With a collision-limit estimate on r2SCAN-D4//PBE0-D3(BJ), we obtain for the gas-phase reaction Hf(OMe)4(NMe3) → Hf(OMe)4 + NMe3 (remark: not checked against measurements) a log10 of an upper bound on the high-pressure rate constant in s⁻¹ (200 °C) of 10.5, a log10 of an upper bound on the high-pressure rate constant in s⁻¹ (300 °C) of 11.8 and a log10 of an upper bound on the high-pressure rate constant in s⁻¹ (400 °C) of 12.7.